Calculated properties

Q: What does r²SCAN+U give for orthorhombic F<sub>3</sub>FeK<sub>2</sub>O<sub>4</sub>S in Pbcn?
A: The max. atomic-sphere spin moment m<sub>s</sub> is 4.01 Bohr magnetons, the mean spin-splitting energy over the uppermost 1 eV of the occupied bands is 0.001 eV, the mean spin splitting ⟨ΔE<sub>s</sub>⟩ of the empty bands (lowest 1 eV) is 0.00 eV and the altermagnetic stabilisation energy, min E<sub>other</sub> − min E<sub>AM</sub> is 0.0 meV per magnetic atom.

Task: estimate the r²SCAN+U+rVV10 shifted to the HSE06 gap result for trigonal Cl<sub>6</sub>CsMnRh in P312.
Answer: threshold energy for direct absorption of 1 per micrometer 3.32 eV, computed excess of the optical onset over the energy gap 0.08 eV, threshold energy for direct absorption of 10 per micrometer 3.60 eV, coefficient of direct absorption for 589 nm light 0.00 per μm and photovoltaic efficiency limit of a 0.5 μm film from direct optical transitions 2.1 %

Q: What does DFT-r2SCAN give for tetragonal AgAu<sub>7</sub>Ga<sub>2</sub>Sb<sub>2</sub> in I4/mmm?
A: The L* value is 91, the CIELAB a* (+ red, − green) is -2, the CIELAB b* is 6 and the CIELAB chroma C* is 7.

Task: estimate the DFT-r2SCAN result for the 193Ir Mössbauer effect in tetragonal In<sub>2</sub>Ir<sub>3</sub>V in P4/mmm.
Answer: mean isomer shift δ with respect to metallic iridium -0.23 mm/s

Q: What does DFT-r2SCAN give for Zr3Ru2IrGa3 in P-62m?
A: The L* value is 76, the CIELAB a* (+ red, − green) is -3, the CIELAB b* is -5 and the CIELAB chroma C* is 6.

Task: estimate the DFT-r2SCAN result for Sr2Ti4O9F2 in C2/m.
Answer: electron mass parallel to the b-axis 1.1 mₑ, electron effective mass in a direction tilted 8 degrees from the c axis 7.3 mₑ and electron mass in a direction 8° away from the perpendicular to the b–c plane 8.9 mₑ

Task: estimate the DFT-r2SCAN result for beta-SV<sub>3</sub>.
Answer: L* value 81, CIELAB a* (+ red, − green) 0.00, CIELAB b* 3 and CIELAB chroma C* 3

Task: estimate the r²SCAN+U result for orthorhombic Cr<sub>2</sub>O<sub>7</sub>Zr in Pnnm.
Answer: mean Bader charge on chromium atoms 2.17 e, mean Bader charge on zirconium atoms 2.75 e and mean Bader charge on oxygen atoms -1.01 e

Q: What does DFT-r2SCAN give for NbMo2Ge6 in C222?
A: The size of the Mo NMR quadrupolar coupling C<sub>Q</sub> is 0.552 MHz and the highest zero-field quadrupole resonance frequency of the Mo nuclei is 0.150 MHz.

Q: What does DFT-r2SCAN give for tetragonal BaCuS<sub>4</sub>Te<sub>2</sub> in I-42m?
A: The reflectance at a wavelength of 450 nm is 30 %, the reflectance at a wavelength of 550 nm is 31 %, the reflectance at a wavelength of 633 nm is 42 % and the reflectance at a wavelength of 650 nm is 44 %.

Q: What does r²SCAN+U+rVV10 give for cubic Cl<sub>6</sub>HgMnRb<sub>2</sub> in Fm-3m?
A: The electron effective mass m* is 0.32 mₑ.

Q: What does DFT-r2SCAN give for Sr2ZnSn3 in Pmm2?
A: The shortest Zn–Sn bond length is 2.59 Å, the Sn–Sn nearest-neighbor distance is 2.83 Å, the shortest Sr–Sn bond length is 3.51 Å and the shortest Sr–Zn bond length is 3.57 Å.